Calculated properties

Calculations on WTe<sub>2</sub> in No. 187 (ε<sub>biax</sub> = -1.5% in the (0001) plane) with r2SCAN+rVV10 yield a calculated energy band gap of 1.04 eV. In the lab, WTe2 (1T', 6-layer polytype) shows a band gap of 0.06 eV (quantum spin Hall monolayer on bilayer graphene/6H-SiC, ARPES).
With HSE06, we obtain for Ta<sub>2</sub>CrTe<sub>6</sub> in No. 12 a calculated energy band gap of 0.00 eV.
With revM06, we obtain for Na<sub>3</sub>Eu<sub>3</sub>Sb<sub>2</sub>Bi in No. 189 a calculated energy band gap of 2.20 eV.
Calculations on HfSiGe2O8 in C2/m with HSE06 yield a calculated energy band gap of 4.37 eV.
Calculations on InVO<sub>4</sub>-V (+2% equibiaxial strain in (100), other strain components zero) with HLE17 yield a calculated energy band gap of 1.56 eV.
With r2SCAN+rVV10, we obtain for MoS<sub>2</sub> in No. 12 a calculated energy band gap of 0.00 eV.
Calculations on LiAgCrO4 in I-4 (+3.6% uniaxial strain along [001]) with GW (G0W0 from HSE06) yield a calculated energy band gap of 4.71 eV.
With revPBE0, we obtain for BaAs3 in P21/c a calculated energy band gap of 2.30 eV.